Mg2AuN (space group R3m) by DFT (PBEsol) → formation energy -0.61 eV per atom
Ni4Al3Ge (space group Im-3m) by r2SCAN meta-GGA → formation energy -0.52 eV per atom
MgCd3O4 (space group I4/mmm) by rev-vdW-DF2 (remark: doubtful: it includes the strain energy of another functional's geometry) → formation energy -1.56 eV per atom
PdAu2Cu9 (space group P-3m1) by HSE06 hybrid DFT → formation energy -0.11 eV per atom